DFT results

When the reaction N-H* + Hf(NMe2)4 → N-Hf(NMe2)3* + HNMe2 (Hf(NMe2)4 = tetrakis(dimethylamido)hafnium) at a full inhibitor layer of bis(dimethylamino)dimethylsilane (bound by SiMe2(NMe2)2 + H* → SiC4H12N* + C2H7N; 2.0 per nm²) on β-Si<sub>3</sub>N<sub>4</sub>(0001) with 6.0 × 10¹⁴ cm⁻² OH and 6.0 × 10¹⁴ cm⁻² NH (lateral cell area 1.50 nm², under 10 Pa of gas) is calculated with transition-state theory on HSE06-D3(BJ)//r²SCAN+rVV10 (remark: not checked against measurements; a surface atom is drawn up, over an unknown barrier; from a constrained structure, not a true saddle; other bonds change too; the slab has a lower form; with estimated vibrations), the log10[k(250 °C)/s⁻¹] for the adsorbed precursor state reacting is -39.4.
When the reaction O-H* + RuCp2 → O-Ru(C5H5)* + CpH (RuCp2 = bis(cyclopentadienyl)ruthenium) at a full inhibitor layer of trimethoxy(propyl)silane (bound by Si(nPr)(OMe)3 + H* → SiC5H13O2* + CH4O; 2.8 per nm²) on amorphous SiO<sub>2</sub> with 4.1 OH/nm² (lateral cell area 1.45 nm², under 10 Pa of gas) is calculated with transition-state theory on ωB97M-V//r²SCAN+rVV10 (remark: not checked against measurements; from a constrained structure, not a true saddle; one patch of a glass that a learned potential made; the slab has a lower form; with estimated vibrations), the log10[k(250 °C)/s⁻¹] for the adsorbed precursor state reacting is -41.7.
When the reaction [C2H5O]* + HfCp(NMe2)3 → NMe2* + [C2H5O]Hf(C5H5)(NMe2)2 (HfCp(NMe2)3 = (cyclopentadienyl)tris(dimethylamido)hafnium) at a full inhibitor layer of ethanol (bound by EtOH + OH* → C2H5O* + H2O; 5.9 per nm²) on amorphous HfO<sub>2</sub> with 6.7 OH/nm² (lateral cell area 1.19 nm², under 10 Pa of gas) is calculated with transition-state theory on ωB97M-V//r²SCAN+rVV10 (remark: not checked against measurements; a higher saddle may lie on the way; from a constrained structure, not a true saddle; one patch of a glass that a learned potential made; the constraint may raise the top; with estimated vibrations), the log10[k(250 °C)/s⁻¹] for the adsorbed precursor state reacting is -21.8.